Simulation summary

Sc3CP (Cmcm, #63) was studied in hybrid DFT (HSE06), where its electronic density of states near the Fermi level (within about 0.2 eV) equals 0.495 states/eV per atom, its G_H equals 81.32 GPa, its E_VRH equals 197.3 GPa, its ν (Hill average) equals 0.213, its longitudinal sound velocity v_l (polycrystalline) equals 7.903 km s⁻¹ and its transverse elastic wave velocity in the polycrystal equals 4.772 km s⁻¹.
Within r²SCAN+D3(BJ), C6H6N2OSe2 (P2_1, #4) is found to have a formation energy from the elements of 0.0 eV/atom.
Within MS0, Ni2AgSb (P4/mmm, #123) is found to have a cell volume per atom of 14 Å³/atom.
Cd6S2Se3Te (Pm, #6) was studied in DFT (r2SCAN), where its formation energy from the elements equals -0.7 eV/atom.
Within hybrid DFT (HSE06), ScGe2SbTe5 (P3m1, #156) (under 3 GPa) is found to have a theoretical lowest direct bandgap of 0.454 eV and a hole effective mass m_h* harmonically averaged over directions of 0.072 m_0.
RbNiSe2 (C2/c, #15) was studied in DFT-PBEsol, where its electronic density of states near the Fermi level (within about 0.4 eV) equals 0.735 states/eV per atom.
Within SCAN, BeSnPBi (Cc, #9) (remark: doubtful: it includes the strain energy of another functional's geometry) is found to have a formation energy from the elements of 0.0 eV/atom.
Fe5Pt4Mn (P4/mmm) was studied in BEEF-vdW, where its net spin moment equals 1.9 μ_B/atom.
Within DFT-PBEsol, ZrTiGe2O8 (I-4) (-1.2% biaxial strain in the (001) plane) (remark: doubtful) is found to have a hole effective mass m_h* harmonically averaged over directions of 1.535 m_0.
In experiments on NaCrSe2 (R-3m) at ambient pressure, the ordered moment is 2.3 μB (for Cr, neutron diffraction). Within DSH, NaCrSe2 (P-3m1) (at 1.5 GPa) is found to have a largest local magnetic moment (spin contribution) of 3.166 Bohr magnetons.
Within hybrid DFT (HSE06), LiZr4In (Cmmm, #65) is found to have a cell volume per atom of 22 Å³/atom.
Within DFT (r2SCAN), Ni4FeGa5 (P4/mmm) (on the lattice of Ru4FeGa5) is found to have a theoretical energy gap of 0.0 eV.